DFT results

linnaeite (Co3S4) by r2SCAN => volumetric mass density 4.80 g/cm3, E_hull (compound itself excluded from the hull) -43 meV/atom, cohesive energy Ec 4.23 eV atom⁻¹ [observed: density 4.8772 g/cm³ (linnaeite, spinel type, 298 K, X-ray diffraction)]
Sn4As2Se in P4/nmm by r2SCAN+rVV10 => volumetric mass density 6.58 g/cm3, cohesive energy Ec 3.39 eV atom⁻¹, D(EF) 0.326 per eV per atom
Al3O5H in C2/c, #15 by r2SCAN => volumetric mass density 3.84 g/cm3, E_hull (compound itself excluded from the hull) 39 meV/atom, cohesive energy Ec 5.94 eV atom⁻¹
GaSn2O3(BO3) in P-1, #2 by r2SCAN+rVV10 => volumetric mass density 5.92 g/cm3, cohesive energy Ec 5.37 eV atom⁻¹
Ta7BiP in Amm2, #38 by r2SCAN+rVV10 => volumetric mass density 15.10 g/cm3, E_hull (compound itself excluded from the hull) 320 meV/atom, cohesive energy Ec 7.15 eV atom⁻¹, D(EF) 0.62 per eV per atom
Mn2CoSi3 in P3, #143 by r2SCAN => volumetric mass density 6.19 g/cm3, E_hull (compound itself excluded from the hull) 38 meV/atom, cohesive energy Ec 4.55 eV atom⁻¹, D(EF) 0.20 per eV per atom
LaHf4Mo2 in C2/m, #12, non-spin-polarized by r2SCAN => volumetric mass density 11.39 g/cm3, cohesive energy Ec 5.82 eV atom⁻¹, D(EF) 0.87 per eV per atom
Al2BiSb in P-4m2, #115 by r2SCAN+rVV10 => volumetric mass density 5.24 g/cm3, E_hull (compound itself excluded from the hull) 15 meV/atom, cohesive energy Ec 3.31 eV atom⁻¹